{"compound": "Fe6CoPtPd2Ni2", "space_group": "Cm", "method": "DFT (r2SCAN)", "remark": "doubtful: it includes the strain energy of another functional's geometry", "enthalpy of mixing ΔH_mix from the Amm2 end members Fe3PtPdNi and Fe3CoPdNi [meV atom⁻¹]": 8.507}